First-principles data

Q: What does GGA-PBE give for Fe3C (triiron carbide) (Pnma)?
A: The electronic DOS in a window of about ±0.4 eV centered on the Fermi energy is 1.023 states/eV per atom, the spin polarization around the Fermi energy is 1.87 % and the largest on-site spin moment is 1.720 μB.